{"formula": "Rb2TeBr4", "sg": "No. 139", "xc": "GW (G0W0 from PBEsol)", "calculated E_g [eV]": 3.89}
{"formula": "SiGeO4", "sg": "No. 9", "case": "(001) in-plane biaxial strain of +1.6%, no out-of-plane cell relaxation", "xc": "HSE06", "calculated direct band gap [eV]": 6.608}